First-principles data

DFT-PBE gives the (11-20) surface of Ag2In (space group R3m) (4.5 Å film) (remark: doubtful) a mean density of states in a window of roughly ±0.2 eV centred on E_F of 0.512 states/eV per atom. DFT (LDA) gives a (111) slab of Ti (ca. 14 Å thick, outermost titanium exchanged for tantalum) a mean density of states in a window of roughly ±0.2 eV centred on E_F of 1.679 states/eV per atom. DFT-PBE gives HfZrN2 (space group P-6m2) a mean density of states in a window of roughly ±0.2 eV centred on E_F of 0.258 states/eV per atom. DFT (r2SCAN) gives the (001) surface of cubic ZrC (t_film = 9.4 Å) a mean density of states in a window of roughly ±0.2 eV centred on E_F of 0.134 states/eV per atom. LDA (VWN) gives the (001) surface of TiN (t_film = 8.5 Å) a mean density of states in a window of roughly ±0.2 eV centred on E_F of 0.572 states/eV per atom. DFT (LDA) gives a nanosheet of HfTe2 (space group P-3m1) (3L) a mean density of states in a window of roughly ±0.2 eV centred on E_F of 0.293 states/eV per atom. DFT (LDA) predicts that the (001) surface of ordered W0.5Mo0.5 (space group P21/m) (t_film = 20.7 Å) has a mean density of states in a window of roughly ±0.2 eV centred on E_F of 0.630 states/eV per atom. DFT (LDA) gives the (010) surface of PtNiGe2 (space group P21/m) (t_film = 5.4 Å) a mean density of states in a window of roughly ±0.2 eV centred on E_F of 0.518 states/eV per atom. DFT-PBEsol predicts that the (10-10) surface of δ′-NbN (space group P63/mmc) (7.8 Å film) has a mean density of states in a window of roughly ±0.2 eV centred on E_F of 0.462 states/eV per atom. DFT-PBEsol predicts that a (111) film of Ru (about 13 Å thick, with Pd for the outermost Ru) has a mean density of states in a window of roughly ±0.2 eV centred on E_F of 1.198 states/eV per atom. WC gives Ru2CoCuAl2 (space group Cmmm) a mean density of states in a window of roughly ±0.2 eV centred on E_F of 0.833 states/eV per atom, a spin polarisation near the Fermi level of -23.42 % and a highest spin magnetic moment among all atomic sites of 1.183 μB. DFT-PBEsol predicts that the (11-20) surface of AlV (space group P-6m2) (t_film = 8.2 Å) has a mean density of states in a window of roughly ±0.2 eV centred on E_F of 1.185 states/eV per atom. DFT (LDA) gives the (100) surface of CaMnSi (space group P4/nmm) (t_film = 9.7 Å) a mean density of states in a window of roughly ±0.2 eV centred on E_F of 0.799 states/eV per atom, a spin polarisation near the Fermi level of 4.04 % and a highest spin magnetic moment among all atomic sites of 2.119 μB. DFT (LDA) predicts that Pd3Cu (space group I4/mmm) has a mean density of states in a window of roughly ±0.2 eV centred on E_F of 1.267 states/eV per atom and an average band velocity magnitude at E_F of 2.508 10⁵ m/s. DFT-PBE gives a (010) slab of InSn (~10 Å slab cut parallel to {110} of the cubic parent structure, with Cd occupying the outermost In sites) (remark: doubtful) a mean density of states in a window of roughly ±0.2 eV centred on E_F of 0.499 states/eV per atom. PBE+D3(BJ) gives a nanosheet of ordered Hf0.5Ti0.5SSe (space group Pm) (2L) (remark: doubtful) a mean density of states in a window of roughly ±0.2 eV centred on E_F of 0.118 states/eV per atom. DFT-PBE predicts that the (10-10) surface of RuCu2Al6 (space group P-3m1) (t_film = 10.6 Å) has a mean density of states in a window of roughly ±0.2 eV centred on E_F of 0.480 states/eV per atom. DFT-PBEsol gives epsilon-Ag3Sn (space group Pmmn) a mean density of states in a window of roughly ±0.2 eV centred on E_F of 0.257 states/eV per atom. DFT-PBE gives the (100) surface of rutile VO2 (t_film = 6.9 Å) a mean density of states in a window of roughly ±0.2 eV centred on E_F of 0.410 states/eV per atom, a spin polarisation near the Fermi level of 95.26 % and a highest spin magnetic moment among all atomic sites of 1.176 μB. DFT-PBEsol gives the (110) surface of blue gold (AuIn2) (t_film = 9.2 Å) (remark: doubtful) a mean density of states in a window of roughly ±0.2 eV centred on E_F of 0.397 states/eV per atom. DFT-PBEsol predicts that the (110) surface of CoFe (space group Cmme) (9.1 Å film) has a mean density of states in a window of roughly ±0.2 eV centred on E_F of 1.030 states/eV per atom, a spin polarisation near the Fermi level of -44.92 % and a highest spin magnetic moment among all atomic sites of 2.714 μB. DFT-PBE gives fluorite-type Al2Cu a mean density of states in a window of roughly ±0.2 eV centred on E_F of 0.285 states/eV per atom and an average band velocity magnitude at E_F of 11.41 10⁵ m/s. DFT-PBE gives the (10-10) surface of Hf2CO (space group R-3m) (t_film = 4.7 Å) a mean density of states in a window of roughly ±0.2 eV centred on E_F of 0.442 states/eV per atom. RPBE predicts that the (111) surface of Cu (t_film = 16.8 Å) has a mean density of states in a window of roughly ±0.2 eV centred on E_F of 0.319 states/eV per atom.